Calculations on a Ga atom (bonded to 4 O at 1.82 to 1.86 Å) in amorphous InGaZnO4 of low density (5.24 g/cm³) (defect-free, quenched sample 3) with HSE06 on r2SCAN geometries (remark: such values missed their lab check; a learned potential made the glass) yield a C_Q(⁷¹Ga) of -16.1 MHz.